Simulation summary

orthorhombic S2Cl2 (disulfur dichloride) [Fdd2, no. 43] by r²SCAN+D4 -> heat of formation -0.23 eV atom⁻¹
rhombohedral RaCeO3 [R-3c, no. 167] by r2SCAN meta-GGA -> heat of formation -3.37 eV atom⁻¹
orthorhombic CaRe2B6 [Immm, no. 71] by DFT (PBE) -> heat of formation -0.33 eV atom⁻¹
GaSCl [I41md] by DFT (PBE) -> heat of formation -0.90 eV atom⁻¹
In3Sb2As [I-4m2] by r²SCAN+rVV10 -> heat of formation -0.24 eV atom⁻¹
tetragonal Sr2FeTaO6 [P4/mmm, no. 123] by r²SCAN+U -> heat of formation -2.97 eV atom⁻¹
YCI [C2/m] by DFT (PBE) -> heat of formation -0.88 eV atom⁻¹
hexagonal SrBe3O4 [P-62c, no. 190] by r2SCAN meta-GGA -> heat of formation -2.99 eV atom⁻¹
rhombohedral NaPt2RhO6 [R3, no. 146] by r2SCAN meta-GGA -> heat of formation -0.92 eV atom⁻¹
K3MnN3 [C2/m] by r2SCAN meta-GGA -> heat of formation -0.31 eV atom⁻¹
rhombohedral K2NaCoCl6 [R-3, no. 148] by r²SCAN+rVV10 -> heat of formation -1.72 eV atom⁻¹
monoclinic Ba(OH)Cl·H2O [P2_1/m, no. 11] by r2SCAN meta-GGA -> heat of formation -1.74 eV atom⁻¹
VF4 [Fdd2] by r²SCAN+U+rVV10 -> heat of formation -2.94 eV atom⁻¹ [experiment: VF4 (P21/c): formation enthalpy -1340 kJ/mol]
tetragonal Y(ClO4)Cl2 [I-4m2, no. 119] by r²SCANh -> heat of formation -1.25 eV atom⁻¹
monoclinic LiMgGaH6 [C2, no. 5] by r2SCAN meta-GGA -> heat of formation -0.16 eV atom⁻¹
monoclinic RbRh2VSe6 [C2/m, no. 12] by r²SCAN+rVV10 -> heat of formation -0.73 eV atom⁻¹
monoclinic MgSiO2(OH)2 [Pm, no. 6] by HSE06+D3 -> heat of formation -2.19 eV atom⁻¹
hexagonal LaMoC2 [P6_3/mmc, no. 194] by r2SCAN meta-GGA -> heat of formation -0.16 eV atom⁻¹
KMgBi [P4/nmm] by HSE06 hybrid DFT -> heat of formation -0.59 eV atom⁻¹
tetragonal LaGeI [P4/nmm, no. 129] by r²SCAN+rVV10 -> heat of formation -1.20 eV atom⁻¹
tetragonal BaNdTi2O6 [P4/mmm, no. 123] by DFT (PBE) -> heat of formation -3.13 eV atom⁻¹
orthorhombic Cr2MnB4 [Immm, no. 71] by DFT (PBEsol) -> heat of formation -0.45 eV atom⁻¹
orthorhombic Tm3Lu4Ir2S2 [Imm2, no. 44] by DFT (PBE) -> heat of formation -1.10 eV atom⁻¹
MgZrN2 [I41/amd] by DFT (PBEsol) -> heat of formation -1.50 eV atom⁻¹
Na2PtBe [P63/mmc] by r²SCAN+rVV10 -> heat of formation -0.18 eV atom⁻¹
LiCuAsO4 [Imma] by r2SCAN meta-GGA -> heat of formation -1.42 eV atom⁻¹
tetragonal YCr2Ge2 [I4/mmm, no. 139] by r2SCAN meta-GGA -> heat of formation -0.52 eV atom⁻¹
rhombohedral ScF3 (scandium fluoride) [R-3c, no. 167] by r2SCAN meta-GGA -> heat of formation -4.26 eV atom⁻¹ [experiment: ScF3 (Pm-3m): formation enthalpy -1629.2 kJ/mol, or -4.2214 eV/atom (298 K)]
rock-salt CaTe [Fm-3m], no spin by r2SCAN meta-GGA -> heat of formation -1.93 eV atom⁻¹ [experiment: CaTe (Fm-3m): formation enthalpy -272.1 kJ/mol, or -1.41 eV/atom]
tetragonal LaPtAl4Si2 [P4/mmm, no. 123] by DFT (PBE) -> heat of formation -0.65 eV atom⁻¹
tetragonal Ba3Cu2Cd4Ge6 [I4/mmm, no. 139] by r2SCAN meta-GGA -> heat of formation -0.40 eV atom⁻¹
Rb2Pb(CO3)2 [R-3m] by r2SCAN meta-GGA -> heat of formation -1.70 eV atom⁻¹